Computed values

1. Fe<sub>2</sub>V<sub>4</sub>O<sub>13</sub> (space group P2<sub>1</sub>/c): r2SCAN+U average atomic basin volume of iron from Bader analysis 7.5 Å^3, average atomic basin volume of vanadium from Bader analysis 7.7 Å^3, average atomic basin volume of oxygen from Bader analysis 16.6 Å^3
2. Ce<sub>3</sub>HfO<sub>7</sub> (space group Cmcm): r2SCAN+U average atomic basin volume of cerium from Bader analysis 16.8 Å^3, average atomic basin volume of hafnium from Bader analysis 10.2 Å^3, average atomic basin volume of oxygen from Bader analysis 14.3 Å^3
3. Tl5AsBr8 (space group F-43m): r2SCAN+rVV10 average atomic basin volume of thallium from Bader analysis 34.5 Å^3, average atomic basin volume of arsenic from Bader analysis 20.6 Å^3, average atomic basin volume of bromine from Bader analysis 42.3 Å^3
4. MgRuIrSi (space group F-43m): r2SCAN meta-GGA average atomic basin volume of magnesium from Bader analysis 4.4 Å^3, average atomic basin volume of ruthenium from Bader analysis 17.2 Å^3, average atomic basin volume of iridium from Bader analysis 20.6 Å^3, average atomic basin volume of silicon from Bader analysis 10.6 Å^3
5. Nb<sub>2</sub>Cr<sub>3</sub>Si (space group R-3m): r2SCAN meta-GGA average atomic basin volume of niobium from Bader analysis 14.7 Å^3, average atomic basin volume of chromium from Bader analysis 12.3 Å^3, average atomic basin volume of silicon from Bader analysis 15.8 Å^3
6. Sc<sub>3</sub>AgAu<sub>2</sub> (space group P-3m1): r2SCAN meta-GGA average atomic basin volume of scandium from Bader analysis 11.3 Å^3, average atomic basin volume of silver from Bader analysis 24.6 Å^3, average atomic basin volume of gold from Bader analysis 29.3 Å^3
7. Li2CeCl6 (space group P-31c): r2SCAN+rVV10 average atomic basin volume of lithium from Bader analysis 3.7 Å^3, average atomic basin volume of cerium from Bader analysis 17.5 Å^3, average atomic basin volume of chlorine from Bader analysis 31.6 Å^3
8. CrMn<sub>2</sub>Co (space group Fm-3m): r2SCAN meta-GGA average atomic basin volume of chromium from Bader analysis 12.4 Å^3, average atomic basin volume of manganese from Bader analysis 12.3 Å^3, average atomic basin volume of cobalt from Bader analysis 13.8 Å^3